At the HSE06 level, Al on the Zn site (Al_{Zn}) in Y₂CuZnAs₂O₂ in P-4m2 (1 in 4) shows a substitution energy E_sub of -0.9 eV.
According to PBEsol, the CoPt₂Ni(100) surface in I4/mmm (9.4 Å film) has a total magnetic moment per atom of 0.8 Bohr magnetons per atom.
According to vdW-DF2, Bi₂Sb₂As₃P in Cm (remark: doubtful: it includes the strain energy of another functional's geometry) has a formation energy of 0.1 eV per atom.
At the PBEsol level, the MnMoP₂(11-20) surface in P6₃/mmc (6.4 Å film) shows an electron work function of 4.7 eV.